{"compound": "Ni5Pd3", "space_group": "P4/mmm", "method": "DFT-r2SCAN", "cell volume per atom [Å^3/atom]": 12.3}
{"compound": "CaPbTi2O6", "space_group": "Amm2", "method": "r²SCAN+U", "ΔE_f [eV per atom]": -2.99}
{"compound": "Sr3Ga4O9", "space_group": "P-1", "method": "derived from a search for surface states (r²SCAN)", "bulk bandgap retention at the surface with a semilocal functional [%]": 92}
{"compound": "Sm2CuIn3", "space_group": "P3m1", "system": "(10-13) surface", "method": "DFT-r2SCAN", "specific surface energy [J m-2]": 1.10}